Calculated properties

DFT (PBEsol) predicts that a cadmium-on-bismuth substitution in Zr$_{6}$BiSb (Pm-3) (1 in 4) has an energy of substitution of 0.7 eV.
DFT (PBEsol) predicts that a nitrogen-on-oxygen substitution (next to 1 Co and 1 Mn) in Sr$_{2}$LaCoMnO$_{7}$ (I4mm) (1 in 28) has an energy of substitution of 3.9 eV.
DFT (LDA) predicts that a cadmium-on-gallium substitution (site 2 of 3) in In$_{2}$Ga$_{3}$P$_{3}$As$_{2}$ (Cm) (1 in 9) (remark: doubtful: it includes the strain energy of another functional's geometry) has an energy of substitution of 0.9 eV.
MACE-MPA-0 (machine-learned potential) predicts that a phosphorus-on-sulfur substitution (site 5 of 5) in HgZn$_{5}$S$_{5}$Se (P3m1) (1 in 20) has an energy of substitution of 1.6 eV.
DFT (PBEsol) gives a silicon-on-titanium substitution in ilmenite NiTiO$_{3}$ (R-3) (1 in 8) (remark: not the ground state) an energy of substitution of 1.7 eV.
hybrid DFT (HSE06) predicts that a phosphorus-on-arsenic substitution in chalcopyrite CdGeAs$_{2}$ (1 in 16) has an energy of substitution of 0.0 eV.
r2SCAN+SOC gives Sn substituting for Al (10-fold site) in NiAl5 (I4/mcm) (1 in 40) an energy of substitution of 1.2 eV.
hybrid DFT (HSE06) gives W substituting for Ti in TiVRu (I4mm) (1 in 9) an energy of substitution of 0.9 eV.
hybrid DFT (HSE06) predicts that a selenium-on-arsenic substitution (site 1 of 3) in In$_{6}$NP$_{2}$As$_{3}$ (P1) (1 in 12) (remark: doubtful) has an energy of substitution of -0.8 eV.
r2SCAN+D3(BJ) predicts that a niobium-on-tantalum substitution in HfTaSnSe$_{6}$ (P3m1) (1 in 4) has an energy of substitution of -0.2 eV.
PET-MAD-S 1.6 (machine-learned potential) predicts that a zinc-on-indium substitution in Pd$_{5}$In$_{2}$Ge (Pbam) (1 in 8) has an energy of substitution of 0.2 eV.
r2SCAN+rVV10 gives a zinc-on-iron substitution in cubic perovskite SrFeO$_{3}$ (1 in 8) (remark: doubtful) an energy of substitution of 1.5 eV.
DFT (r2SCAN) predicts that a chlorine-on-tellurium substitution (site 2 of 2) in La$_{4}$AsTe$_{3}$ (Cmmm) (1 in 12) has an energy of substitution of 0.1 eV.
TM gives a tellurium-on-sulfur substitution (site 2 of 3) in α′-Ga$_{2}$S$_{3}$ (Cc) (1 in 18) (remark: doubtful: it includes the strain energy of another functional's geometry) an energy of substitution of 1.1 eV.
DFT (LDA) predicts that a zinc-on-gallium substitution (site 1 of 3) in Ga$_{3}$Al$_{4}$N$_{7}$ (Cm) (1 in 6) (remark: doubtful: it includes the strain energy of another functional's geometry) has an energy of substitution of 2.6 eV.
DFT (r2SCAN) gives a gallium-on-germanium substitution in Mg$_{2}$AgGeTe$_{4}$ (I-42m) (1 in 5) an energy of substitution of -1.5 eV.